DFT results

LuAcCd2 (Fm-3m) by PBE -> energy of formation -0.24 eV per atom
tetragonal SrCu2GeAs (I4mm) by r²SCAN -> energy of formation -0.52 eV per atom
monoclinic RbIClF (Cm) by r²SCAN+rVV10 -> energy of formation -1.64 eV per atom
tetragonal SrCu4P3 (P4/mmm) by r²SCAN -> energy of formation -0.46 eV per atom